{"compound": "SrPdF6(11-20)", "space_group": "R-3m, no. 166", "system": "14.5-Å-thick slab", "method": "HSE", "ionization energy [eV]": 10.21}
{"compound": "InGa2As3(100)", "space_group": "C2, no. 5", "system": "6.1-Å-thick slab", "method": "r²SCAN", "ionization energy [eV]": 5.12}
{"compound": "ScTl5S4", "space_group": "C2/m, no. 12", "system": "free-standing 2D crystal, 1L", "method": "r2SCAN+rVV10", "ionization energy [eV]": 4.48}
{"compound": "InBiS", "system": "free-standing 2D crystal", "method": "HSE", "ionization energy [eV]": 5.15}
{"compound": "RhGaSe3", "system": "sheet", "method": "HISS", "ionization energy [eV]": 6.37}
{"compound": "SrPtO3", "space_group": "R-3", "system": "(10-11) surface, 9.2 Å film", "method": "HSE", "ionization energy [eV]": 5.69}
{"compound": "BiSbSe2Te", "space_group": "R3m", "system": "sheet, 1 layer", "method": "DFT-LDA", "ionization energy [eV]": 5.81}
{"compound": "Li2WO4-IV(100)", "system": "9.8-Å-thick slab", "method": "TASK", "ionization energy [eV]": 5.96}
{"compound": "Mg2GeSe4(101)", "space_group": "I-42m, no. 121", "system": "15.7-Å-thick slab", "method": "TASK", "ionization energy [eV]": 6.53}
{"compound": "MoTe2", "space_group": "P-6m2, no. 187", "system": "free-standing 2D crystal, 3 layers thick", "method": "DFT-LDA", "remark": "doubtful", "ionization energy [eV]": 5.05, "experimental value": "MoTe2 (P63/mmc): ionisation energy = 4.9 eV ((0001) face, photoemission)"}
{"compound": "Cs2K2OsO4(010)", "space_group": "C2/m, no. 12", "system": "12.8-Å-thick slab", "method": "GGA-PBEsol", "ionization energy [eV]": 2.35}
{"compound": "Hg4ZnS5(100)", "space_group": "I-4m2, no. 119", "system": "4.1-Å-thick slab", "method": "r²SCAN", "ionization energy [eV]": 5.63}
{"compound": "K4CdBi2(11-20)", "space_group": "R-3m, no. 166", "system": "9.1-Å-thick slab", "method": "HSE", "ionization energy [eV]": 3.30}
{"compound": "KSnH(100)", "space_group": "Ama2, no. 40", "system": "14.0-Å-thick slab", "method": "sX-LDA", "ionization energy [eV]": 3.03}
{"compound": "RbSiH3", "space_group": "P21/m", "system": "(001) surface, 13.2 Å film", "method": "TASK", "ionization energy [eV]": 4.44}
{"compound": "Ge5Si(100)", "space_group": "P21/m, no. 11", "system": "hydrogen-terminated film, 13.8 Å thick", "method": "optB88-vdW", "ionization energy [eV]": 4.24}
{"compound": "CsPrS2(11-20)", "space_group": "R-3m, no. 166", "system": "4.2-Å-thick slab", "method": "r²SCAN", "ionization energy [eV]": 4.07}
{"compound": "KIrSe2", "space_group": "R-3m", "system": "(11-20) surface, 9.7 Å film", "method": "r2SCAN+SOC", "ionization energy [eV]": 3.57}
{"compound": "Cd5SeTe4(100)", "space_group": "Imm2, no. 44", "system": "9.1-Å-thick slab", "method": "r²SCAN", "ionization energy [eV]": 5.64}
{"compound": "Ag2CdI4(101)", "space_group": "I-42m, no. 121", "system": "17.0-Å-thick slab", "method": "GGA-PBEsol", "ionization energy [eV]": 5.93}
{"compound": "Ca2PbSnO6", "system": "slab model of the (010) surface, ca. 12 Å thick, in the ordered crystal's own setting, outermost O sites occupied by S", "method": "HSE12", "ionization energy [eV]": 7.63}
{"compound": "AlZrTaO6(100)", "space_group": "P42nm, no. 102", "system": "4.7-Å-thick slab", "method": "r²SCAN", "ionization energy [eV]": 7.91}
{"compound": "Hg2Zn2S3Te(11-20)", "space_group": "P3m1, no. 156", "system": "4.0-Å-thick slab", "method": "r²SCAN", "ionization energy [eV]": 5.92}
{"compound": "Cs4KAu5(110)", "space_group": "P4/mmm, no. 123", "system": "8.8-Å-thick slab", "method": "r²SCAN", "ionization energy [eV]": 3.54}
{"compound": "InGaSeTe", "space_group": "P3m1, no. 156", "system": "free-standing 2D crystal, 2 layers thick", "method": "TASK", "remark": "doubtful", "ionization energy [eV]": 5.49}
{"compound": "Ag2GeS2Te(100)", "space_group": "Imm2, no. 44", "system": "6.2-Å-thick slab", "method": "HISS", "ionization energy [eV]": 6.08}
{"compound": "CeCo2Ge2", "space_group": "I4/mmm", "system": "(100) surface, 4.0 Å film", "method": "r²SCAN", "ionization energy [eV]": 4.24}
{"compound": "ZnWO4(010)", "space_group": "P21/c, no. 14", "system": "7.0-Å-thick slab", "method": "r2SCAN+SOC", "ionization energy [eV]": 7.60}
{"compound": "Ca2ZrSnS6(010)", "space_group": "P21/c, no. 14", "system": "14.0-Å-thick slab", "method": "r²SCAN", "ionization energy [eV]": 6.33}
{"compound": "Cd2HgTe3", "space_group": "Pmn21", "system": "(100) surface, 4.6 Å film", "method": "HSE", "ionization energy [eV]": 5.71}
{"compound": "LiCaAs(001)", "space_group": "P4/nmm, no. 129", "system": "13.7-Å-thick slab", "method": "HISS", "ionization energy [eV]": 3.01}
{"compound": "CuBi3O6(110)", "space_group": "P2/m, no. 10", "system": "9.5-Å-thick slab", "method": "vdW-DF2", "ionization energy [eV]": 5.48}